revPBE+D3(BJ) run on Rb2PbSnCl6 [P4/mmm, tetragonal] finished: formation energy = -1.6 eV/atom
LDA run on Ge2NF [Pmn2_1, orthorhombic] finished: formation energy = -0.8 eV/atom
PBE run on Ga3AsSb2 [Cc, monoclinic], Cc atomic arrangement (remark: doubtful: it includes the strain energy of another functional's geometry) finished: formation energy = -0.2 eV/atom
r²SCAN run on MgAl2ZrO6 [P4/mmm, tetragonal] finished: formation energy = -2.9 eV/atom